C-type La<sub>2</sub>O<sub>3</sub>, W<sub>La</sub> center, 24d Wyckoff site with 6 oxygen neighbors, average site–O distance 2.45 Å; r²SCAN (remark: this charge state isn't settled); distance from the W atom to its nearest neighbour, O (charge -2): 1.96 Å; displacement of the W atom from the lattice site (charge -2): 0.91 Å
HfZrO4 [P-1], W on Zr's site, an ordered alloy; HSE06 (remark: this charge state isn't settled); distance from the W atom to its nearest neighbour, O (charge -3): 2.04 Å; displacement of the W atom from the lattice site (charge -3): 0.64 Å; distance from the W atom to its nearest neighbour, O (charge -4): 2.09 Å; displacement of the W atom from the lattice site (charge -4): 0.65 Å